Relaxed structures from a DFT study of these cases:
- interstitial C in Al3Hf (I4/mmm)
- interstitial C next to a vacancy of Hf in Al3Hf (I4/mmm)
- C on Al's site in Al3Hf (I4/mmm)
- interstitial C next to a vacancy of Al in Al3Hf (I4/mmm)

They can include metastable forms and reference structures, such as a clean host or a free molecule. Learned potentials proposed many of the starting structures, and made any amorphous part.

A periodic cell (Al191CHf64), relaxed in r2SCAN:
256
Lattice="0 0 17.7043 0 15.692 8.8522 -15.692 0 8.8522" pbc="T T T"
Hf -5.883 1.961 4.426
Hf -1.958 1.957 4.422
Al -3.92 3.921 4.425
Al -0.001 3.923 4.424
Hf -1.961 5.887 4.428
Al -0.002 7.852 4.43
Al -9.804 0.017 6.644
Al -5.887 -0.001 6.636
Al -7.839 1.968 6.639
Al -3.922 1.96 6.636
Al 0 1.958 6.638
Al -5.881 3.924 6.638
Al -1.961 3.923 6.638
Al -3.922 5.884 6.641
Al -0.001 5.887 6.641
Al -1.963 7.85 6.643
Al -0.012 9.826 6.64
Al -1.963 1.96 8.846
Al -1.957 9.823 8.847
Hf -11.733 0.027 8.876
Hf -7.846 0.003 8.854
Hf -3.924 -0.001 8.851
Al -13.737 1.946 8.887
Al -9.792 1.975 8.864
Al -5.883 1.963 8.853
Hf -11.773 3.915 8.853
Hf -7.84 3.929 8.853
Hf -3.922 3.923 8.852
Hf -0.001 3.922 8.853
Al -9.809 5.882 8.852
Al -5.881 5.888 8.854
Al -1.96 5.885 8.854
Hf -7.848 7.844 8.852
Hf -3.919 7.849 8.854
Hf -0.002 7.851 8.853
Al -5.888 9.804 8.851
Al -1.955 11.774 11.044
Al -1.955 15.687 11.044
Al -9.8 0.008 11.079
Al -5.889 0.003 11.066
Al -15.69 1.954 11.06
Al -11.766 1.965 11.074
Al -7.842 1.966 11.069
Al -3.927 1.966 11.066
Al -0.002 1.972 11.062
Al -13.735 3.924 11.068
Al -9.806 3.927 11.067
Al -5.883 3.926 11.066
Al -1.966 3.924 11.067
Al -11.771 5.883 11.066
Al -7.845 5.886 11.067
Al -3.921 5.887 11.065
Al -0.001 5.884 11.065
Al -9.808 7.843 11.066
Al -5.883 7.847 11.066
Al -1.958 7.849 11.064
Al -7.846 9.805 11.067
Al -3.921 9.81 11.063
Al -5.89 11.769 11.068
Al -3.923 13.731 11.054
Al -0.015 0.023 13.174
Al -15.689 -0.001 13.27
Al -11.769 0 13.281
Al -7.847 0.002 13.285
Al -3.929 -0.001 13.278
Hf -13.732 1.961 13.279
Hf -9.807 1.965 13.282
Hf -5.888 1.964 13.279
Hf -1.975 1.964 13.275
Al -11.771 3.924 13.278
Al -7.846 3.926 13.278
Al -3.926 3.924 13.285
Al -0.002 3.917 13.282
Hf -13.733 5.886 13.279
Hf -9.808 5.883 13.278
Hf -5.882 5.885 13.279
Hf -1.961 5.882 13.28
Al -11.77 7.845 13.276
Al -7.845 7.845 13.279
Al -3.92 7.848 13.277
Al -0.001 7.846 13.276
Hf -9.809 9.806 13.28
Hf -5.883 9.808 13.278
Hf -1.958 9.812 13.274
Al -7.851 11.771 13.279
Al -3.922 11.772 13.269
Hf -9.829 13.731 13.293
Hf -5.886 13.731 13.278
Hf -1.956 13.731 13.261
Al -7.851 15.69 13.279
Al -3.922 15.689 13.269
Al -13.733 -0.002 15.49
Al -9.811 0 15.494
Al -5.891 0.002 15.492
Al -1.976 0.001 15.485
Al -0.012 1.943 15.493
Al -11.772 1.961 15.492
Al -7.848 1.964 15.493
Al -3.922 1.955 15.495
Al -13.732 3.925 15.49
Al -9.809 3.926 15.493
Al -5.883 3.922 15.493
Al -1.963 3.919 15.495
Al -11.772 5.89 15.491
Al -7.844 5.883 15.491
Al -3.922 5.885 15.493
Al -0.001 5.882 15.493
Al -9.801 7.839 15.491
Al -5.881 7.845 15.49
Al -1.961 7.846 15.49
Al -13.735 7.86 15.491
Al -11.746 9.801 15.492
Al -7.839 9.801 15.491
Al -3.922 9.809 15.488
Al 0 9.811 15.49
Al -13.732 11.713 15.485
Al -9.804 11.752 15.496
Al -5.887 11.77 15.488
Al -1.96 11.772 15.486
Al -11.726 13.731 15.542
Al -7.856 13.731 15.493
Al -3.925 13.731 15.485
Al -0.001 13.731 15.486
Al -1.96 15.689 15.486
Al -13.673 13.731 17.598
Hf -7.849 0.002 17.707
Hf -3.939 0.001 17.704
Al -1.957 1.946 17.699
Al -13.731 1.962 17.694
Al -9.811 1.963 17.7
Al -5.888 1.965 17.703
Hf -11.771 3.927 17.704
Hf -7.848 3.925 17.705
Hf -3.919 3.92 17.706
Hf -0.002 3.918 17.705
Al -13.733 5.888 17.702
Al -9.809 5.887 17.704
Al -5.881 5.881 17.706
Al -1.96 5.884 17.706
Hf -7.84 7.84 17.706
Hf -3.922 7.846 17.704
Hf -0.001 7.847 17.705
Hf -11.773 7.854 17.705
Al -13.737 9.823 17.739
Al -9.792 9.794 17.716
Al -5.883 9.806 17.705
Al -1.963 9.809 17.698
Hf -11.733 11.742 17.729
Hf -15.685 11.802 17.664
Hf -7.846 11.766 17.706
Hf -3.924 11.77 17.703
Hf -0.002 11.772 17.707
Al -5.886 13.731 17.704
Al -1.966 13.731 17.684
Hf -0.002 15.689 17.707
Al -9.797 13.731 17.766
Al -13.723 0.016 19.905
Al -9.808 0.003 19.922
Al -5.89 0 19.92
Al -11.766 1.965 19.916
Al -7.846 1.964 19.919
Al -3.921 1.959 19.916
Al -13.73 3.926 19.917
Al -9.808 3.926 19.918
Al -5.883 3.922 19.918
Al -1.958 3.92 19.916
Al -11.771 5.886 19.918
Al -7.845 5.883 19.919
Al -3.921 5.882 19.918
Al -0.001 5.885 19.917
Al -13.735 7.845 19.92
Al -9.806 7.842 19.919
Al -5.883 7.843 19.919
Al -1.966 7.845 19.919
Al -15.69 9.815 19.912
Al -11.766 9.804 19.926
Al -7.842 9.803 19.921
Al -3.927 9.803 19.918
Al -0.002 9.797 19.914
Al -13.724 11.775 19.905
Al -9.8 11.761 19.931
Al -5.889 11.766 19.918
Al -1.984 11.775 19.916
Al -15.68 13.731 19.89
Al -11.758 13.731 19.92
Al -7.839 13.731 19.925
Al -3.933 13.731 19.916
Al -0.015 13.731 19.91
Al -13.724 15.686 19.905
Al -1.984 15.686 19.916
Al -0.015 11.746 22.027
Al -11.769 0.008 22.123
Hf -13.729 1.955 22.131
Hf -9.809 1.963 22.132
Al -11.77 3.924 22.128
Al -7.845 3.924 22.131
Hf -13.733 5.883 22.132
Hf -9.808 5.886 22.13
Hf -5.882 5.884 22.132
Al -11.771 7.845 22.13
Al -7.846 7.843 22.13
Al -3.926 7.845 22.137
Hf -13.732 9.808 22.131
Hf -9.807 9.804 22.134
Hf -5.888 9.805 22.131
Hf -1.975 9.805 22.128
Al -15.689 11.77 22.122
Al -11.769 11.769 22.133
Al -7.847 11.767 22.137
Al -3.929 11.77 22.13
Hf -13.731 13.731 22.112
Hf -9.806 13.731 22.136
Hf -5.888 13.731 22.131
Hf -1.968 13.731 22.145
Al -13.732 0.056 24.337
Al -11.746 1.968 24.345
Al -13.735 3.909 24.343
Al -9.801 3.93 24.344
Al -11.772 5.879 24.343
Al -7.844 5.886 24.343
Al -13.732 7.844 24.342
Al -9.809 7.843 24.345
Al -5.883 7.847 24.345
Al -11.772 9.808 24.345
Al -7.848 9.805 24.345
Al -3.922 9.814 24.348
Al -13.733 11.771 24.342
Al -9.811 11.769 24.347
Al -5.891 11.767 24.344
Al -1.976 11.768 24.337
Al -11.77 13.731 24.343
Al -7.85 13.731 24.347
Al -3.929 13.731 24.335
Al -1.987 13.731 26.43
Al -13.731 9.807 26.546
Al -13.733 5.881 26.554
Hf -11.771 7.842 26.556
Al -9.811 9.806 26.552
Hf -11.772 11.772 26.561
Hf -7.849 11.767 26.559
Hf -3.939 11.768 26.557
Al -13.732 13.731 26.554
Al -9.808 13.731 26.557
Al -5.894 13.731 26.561
Hf -11.772 15.689 26.561
Al -13.73 7.843 28.77
Al -11.766 9.804 28.769
Al -13.723 11.753 28.758
Al -9.808 11.766 28.774
Al -11.76 13.731 28.768
Al -7.851 13.731 28.774
Hf -13.729 9.814 30.983
Al -11.769 11.761 30.975
Hf -13.754 13.731 31.078
C -14.177 13.731 33.219
Hf -15.685 15.659 35.368

A periodic cell (Al191CHf64), relaxed in r2SCAN:
256
Lattice="0 0 17.7043 0 15.692 8.8522 -15.692 0 8.8522" pbc="T T T"
Al 0 1.961 2.216
Al -7.841 0.005 4.426
Al -3.922 0 4.422
Hf -5.88 1.968 4.427
Hf -1.959 1.96 4.428
Al -3.915 3.929 4.428
Al 0 3.926 4.425
Hf -1.954 5.896 4.43
Al -9.791 0.014 6.639
Al -5.886 0.003 6.634
Al -1.962 -0.001 6.642
Al -7.839 1.972 6.64
Al -3.92 1.965 6.638
Al 0 1.959 6.645
Al -5.88 3.93 6.639
Al -1.956 3.924 6.641
Al -3.917 5.886 6.642
Al 0 5.891 6.643
Al -1.964 7.856 6.644
Al 0 9.82 6.67
Hf -3.942 0.007 8.841
Al -5.892 1.971 8.843
Hf 0 11.779 8.834
Hf -11.752 0.001 8.861
Hf -7.848 0.007 8.851
Al -13.725 1.955 8.874
Al -9.807 1.97 8.857
Al -1.964 1.954 8.853
Hf -11.772 3.928 8.856
Hf -7.849 3.929 8.853
Hf -3.92 3.923 8.853
Hf 0 3.915 8.858
Al -9.811 5.886 8.855
Al -5.881 5.883 8.855
Al -1.958 5.882 8.855
Hf -7.843 7.84 8.853
Hf -3.92 7.841 8.856
Hf 0 7.852 8.857
Al -5.885 9.799 8.857
Al -1.967 9.814 8.874
Hf -3.94 11.768 8.861
Al -2.017 0.014 11.04
Al -9.806 0.002 11.07
Al -5.905 0.013 11.059
Al 0 1.92 11.088
Al -11.772 1.964 11.068
Al -7.856 1.972 11.063
Al -3.942 1.971 11.062
Al -13.733 3.928 11.071
Al -9.815 3.931 11.067
Al -5.888 3.93 11.063
Al -1.958 3.908 11.068
Al -11.777 5.892 11.068
Al -7.846 5.885 11.067
Al -3.915 5.877 11.068
Al 0 5.875 11.069
Al -9.804 7.839 11.063
Al -5.877 7.838 11.067
Al -1.959 7.841 11.071
Al -7.836 9.797 11.063
Al -3.92 9.805 11.068
Al 0 9.808 11.068
Al -5.886 11.767 11.07
Al -1.958 11.776 11.056
Al -3.92 13.731 11.063
Al 0 13.731 11.053
Al -1.958 15.685 11.056
Al -11.77 0 13.274
Al -7.851 0.005 13.278
Al -3.988 0.047 13.265
Hf -1.963 1.933 13.283
Hf -13.733 1.96 13.28
Hf -9.812 1.968 13.279
Hf -5.912 1.987 13.277
Al -11.777 3.929 13.28
Al -7.857 3.936 13.278
Al -3.918 3.915 13.285
Al 0 3.897 13.274
Hf -13.738 5.896 13.282
Hf -9.815 5.891 13.28
Hf -5.877 5.878 13.28
Hf -1.954 5.873 13.282
Al -7.835 7.833 13.278
Al -3.915 7.84 13.28
Al 0 7.843 13.277
Al -11.774 7.854 13.285
Hf -9.78 9.782 13.277
Hf -5.88 9.801 13.279
Hf -1.959 9.809 13.28
Al -11.704 11.722 13.265
Al -7.841 11.764 13.278
Al -3.922 11.769 13.274
Al 0 11.772 13.276
Hf -9.801 13.731 13.275
Hf -5.885 13.731 13.278
Hf -1.96 13.731 13.277
Al 0 15.689 13.276
Al -13.73 -0.001 15.495
Al -9.806 0.003 15.487
Al -5.901 0.014 15.491
Al -2.034 0.01 15.525
Al 0 1.949 15.523
Al -11.772 1.965 15.49
Al -7.853 1.972 15.492
Al -3.934 1.967 15.495
Al -13.736 3.924 15.493
Al -9.812 3.93 15.492
Al -5.886 3.93 15.495
Al -1.964 3.913 15.496
Al -11.775 5.886 15.494
Al -7.846 5.885 15.491
Al -3.917 5.883 15.494
Al 0 5.878 15.495
Al -9.806 7.839 15.495
Al -5.88 7.839 15.492
Al -1.956 7.845 15.493
Al -13.728 7.856 15.496
Al -11.758 9.802 15.495
Al -7.839 9.797 15.492
Al -3.92 9.804 15.49
Al 0 9.81 15.497
Al -13.658 11.759 15.525
Al -9.791 11.755 15.491
Al -5.886 11.766 15.487
Al -1.962 11.77 15.495
Al -11.72 13.731 15.509
Al -7.846 13.731 15.491
Al -3.927 13.731 15.488
Al 0 13.731 15.501
Al -13.728 13.731 17.601
Hf -11.75 0.007 17.693
Hf -7.844 0.007 17.703
Hf -3.94 0.001 17.713
Al -13.728 1.954 17.705
Al -9.8 1.971 17.695
Al -5.885 1.97 17.709
Al -1.967 1.955 17.726
Hf -11.772 3.923 17.705
Hf -7.843 3.929 17.705
Hf -3.92 3.928 17.709
Hf 0 3.917 17.71
Al -13.734 5.882 17.707
Al -9.811 5.883 17.707
Al -5.881 5.886 17.707
Al -1.958 5.887 17.707
Hf -11.772 7.841 17.709
Hf -7.849 7.84 17.705
Hf -3.92 7.846 17.705
Hf 0 7.854 17.71
Al -13.725 9.814 17.726
Al -9.807 9.799 17.709
Al -5.892 9.798 17.695
Al -1.964 9.815 17.705
Hf -11.752 11.768 17.713
Hf -7.848 11.762 17.703
Hf -3.942 11.762 17.693
Hf 0 11.779 17.727
Al -9.798 13.731 17.718
Al -5.896 13.731 17.693
Al -1.985 13.731 17.704
Hf 0 15.682 17.727
Al -13.675 0.014 19.892
Al -9.787 0.013 19.911
Al -5.886 0.002 19.922
Al -11.75 1.971 19.914
Al -7.836 1.972 19.915
Al -3.92 1.964 19.92
Al -13.734 3.908 19.92
Al -9.804 3.93 19.915
Al -5.877 3.931 19.919
Al -1.959 3.928 19.923
Al -11.777 5.877 19.92
Al -7.846 5.885 19.919
Al -3.915 5.892 19.92
Al 0 5.894 19.921
Al -13.733 7.841 19.923
Al -9.815 7.838 19.919
Al -5.888 7.839 19.915
Al -1.958 7.861 19.92
Al -11.772 9.805 19.92
Al -7.856 9.797 19.915
Al -3.942 9.798 19.914
Al 0 9.849 19.94
Al -13.735 11.776 19.908
Al -9.806 11.767 19.922
Al -5.905 11.756 19.911
Al -2.017 11.755 19.892
Al -11.772 13.731 19.915
Al -7.847 13.731 19.915
Al -3.969 13.731 19.884
Al 0 13.731 19.873
Al -13.735 15.685 19.908
C 0 13.731 21.935
Al -11.704 0.047 22.117
Hf -13.729 1.933 22.136
Hf -9.78 1.987 22.129
Al -11.774 3.915 22.137
Al -7.835 3.936 22.13
Hf -13.738 5.873 22.134
Hf -9.815 5.878 22.132
Hf -5.877 5.891 22.132
Al -11.777 7.84 22.133
Al -7.857 7.833 22.13
Al -3.918 7.854 22.137
Al 0 7.872 22.126
Hf -13.733 9.809 22.132
Hf -9.812 9.801 22.131
Hf -5.912 9.782 22.129
Hf -1.963 9.836 22.136
Al -3.988 11.722 22.117
Al -11.77 11.769 22.126
Al -7.851 11.764 22.13
Hf -13.732 13.731 22.13
Hf -9.807 13.731 22.13
Hf -5.891 13.731 22.127
Hf -2.101 13.731 22.118
Al 0 11.801 22.41
Al 0 15.66 22.41
Al -11.758 1.967 24.347
Al -13.728 3.913 24.348
Al -9.806 3.93 24.347
Al -11.775 5.883 24.347
Al -7.846 5.884 24.344
Al -13.736 7.845 24.345
Al -9.812 7.839 24.344
Al -5.886 7.839 24.347
Al -11.772 9.804 24.342
Al -7.853 9.797 24.344
Al -3.934 9.802 24.347
Al -13.73 11.77 24.347
Al -9.806 11.766 24.339
Al -5.901 11.755 24.343
Al -11.765 13.731 24.34
Al -7.846 13.731 24.343
Al -13.658 0.01 24.377
Al -2.034 11.759 24.377
Al -3.972 13.731 24.361
Al -9.8 9.798 26.548
Hf -11.75 11.762 26.545
Al -9.796 13.731 26.545
Al -1.964 13.731 26.453
Hf 0 15.682 26.538
Al -13.734 5.887 26.559
Hf -11.772 7.846 26.557
Al -13.728 9.815 26.557
Hf -7.844 11.762 26.555
Al -13.707 13.731 26.556
Al -5.894 13.731 26.57
Al -13.675 11.755 28.744
Al -11.723 13.731 28.736
Al -13.734 7.861 28.772
Al -11.75 9.798 28.766
Al -9.787 11.756 28.763
Al -7.845 13.731 28.767
Hf -13.729 9.836 30.988
Hf -13.591 13.731 30.97
